Task: estimate the AM05 result for the rubidium sodium titanium telluride Rb2Na2TiTe4 (#21) (remark: doubtful: it includes the strain energy of another functional's geometry).
Answer: ΔHf -0.86 eV atom⁻¹